{"compound": "RhNbO₄", "space_group": "#13", "system": "(001) surface, d_slab = 5.1 Å", "method": "PBEsol", "remark": "doubtful: this method may have relaxed the cell to another structure than the given one", "electron affinity (EA) [eV]": 5.11}
{"compound": "SnZrO₃", "space_group": "#148", "system": "two-dimensional crystal, 1 monolayer", "method": "r²SCAN+rVV10", "formation energy [eV atom⁻¹]": -2.67}
{"compound": "Ca₂VMnO₇", "space_group": "#8", "system": "neutral O monovacancy (site 2 of 5), periodic cell with 33 atoms", "method": "r2SCAN", "net spin magnetic moment per cell [μ_B]": 8, "highest spin moment of any atom [μ_B]": 2.363}
{"compound": "SrRhAl₄Si₂", "space_group": "#123", "system": "Tl dopant on an Al site, substituted fraction x = 1/16", "method": "mBEEF", "N(E) within ~0.4 eV of E_F [states/eV per atom]": 0.226}
{"compound": "Ge₃Si₇C₂", "space_group": "#156", "system": "neutral O at an interstitial site, 36-atom supercell, referenced to the pure elements", "method": "SevenNet-0 (machine-learned potential)", "remark": "doubtful: the cells may differ in a second way, such as a distortion that only some of them made, so their differences needn't come from the stated change", "E_f [eV]": -2.14}
{"compound": "HfRhAs", "space_group": "#62", "system": "(001) surface, d_slab = 11.3 Å", "method": "HSE12s", "remark": "doubtful: it includes the strain energy of another functional's geometry", "surface energy σ [J/m^2]": 2.33}
{"compound": "Ac2SiBr2", "space_group": "P-3m1", "system": "sheet, 1 layer", "method": "r²SCAN+D3(BJ)", "energy of cleavage [J/m^2]": 0.20}
{"compound": "Zr₂NiAl₈", "space_group": "#123", "system": "neutral Zr monovacancy, periodic cell with 33 atoms", "method": "AM05", "N(E) within ~0.4 eV of E_F [states/eV per atom]": 0.356}
{"compound": "CsAgBr₂", "space_group": "#129", "system": "(100) surface, d_slab = 10.4 Å", "method": "r2SCAN", "electron affinity (EA) [eV]": 2.89}
{"compound": "Mg₅VO₆", "space_group": "#12", "system": "(010) surface, d_slab = 9.0 Å", "method": "HSEsol", "remark": "doubtful: the k-mesh, or the interpolation on it, may be too coarse", "work function Φ [eV]": 2.97}
{"compound": "AuAg₅", "space_group": "#123", "system": "(110) surface, d_slab = 8.1 Å", "method": "PBEsol", "surface energy σ [J/m^2]": 1.16}
{"compound": "InGaAs₂", "space_group": "#25", "system": "Bi dopant on an As site (next to 3 Ga and 1 In), substituted fraction x = 1/12", "method": "r2SCAN", "unit-cell edge length a [Å]": 4.200, "unit cell dimension b [Å]": 12.65, "c lattice constant [Å]": 5.924, "average bond length at the dopant site (4 nearest neighbors) [Å]": 2.719, "change in cell volume per atom [%]": 2.849}
{"compound": "Sc₅Pd₄Al", "space_group": "#123", "system": "(101) surface, d_slab = 9.7 Å", "method": "PBEsol", "N(E) within ~0.2 eV of E_F [states/eV per atom]": 0.821}
{"compound": "CoNi2Al2", "system": "(10-11) film, about 9 Å thick (on the ordered crystal's own axes), with Si for the outermost Al", "method": "PBEsol", "net magnetization [Bohr magnetons per atom]": 0.13}
{"compound": "Nb₂Co₃Sn", "system": "(101̄0)-oriented film, ~9 Å thick, indexed on the ordered crystal's axes, outermost Co replaced by Pt", "method": "HSE03+SOC", "work function Φ [eV]": 4.62}
{"compound": "cation-ordered rocksalt lithium orthoniobate", "system": "Fe dopant on a Nb site, substituted fraction x = 1/4", "method": "PBEsol", "calculated maximum gap around the Fermi energy [eV]": 1.462, "calculated gap between the highest occupied and lowest unoccupied levels [eV]": 1.462}
{"compound": "Ti₈CN₃", "space_group": "#115", "system": "O dopant on a N site (site 1 of 2), substituted fraction x = 1/6", "method": "LAK", "remark": "doubtful: it includes the strain energy of another functional's geometry", "ΔE_sub [eV]": -1.65}
{"compound": "Ba2Sr2Au2O", "space_group": "I4/mmm", "method": "PBEsol", "mean atomic volume [Å3/atom]": 30.6}
{"compound": "RbGaP", "space_group": "#12", "method": "HSE06", "calculated maximum gap around the Fermi energy [eV]": 1.033, "calculated gap between the highest occupied and lowest unoccupied levels [eV]": 1.033}
{"compound": "Pd3Te8", "space_group": "R-3", "system": "Pt substituting for Pd, 1 in 9", "method": "PBEsol", "N(E) within ~0.4 eV of E_F [states/eV per atom]": 0.509}
{"compound": "ScHfN₂", "space_group": "#123", "system": "(110) surface, d_slab = 6.7 Å", "method": "LDA", "work function Φ [eV]": 2.34}
{"compound": "C49-titanium disilicide", "system": "(110) surface, d_slab = 13.6 Å", "method": "PBEsol", "N(E) within ~0.2 eV of E_F [states/eV per atom]": 0.403}
{"compound": "LuInSe₂", "space_group": "#8", "method": "r²SCANh", "calculated E_g [eV]": 1.24}
{"compound": "ScTe₂", "space_group": "#71", "system": "(100) surface, d_slab = 11.7 Å", "method": "PBEsol", "average nearest-neighbor distance ⟨d_NN⟩ [Å]": 2.824, "distance between the top and bottom atomic planes of the slab [Å]": 10.31, "shortest interatomic contact [Å]": 2.672}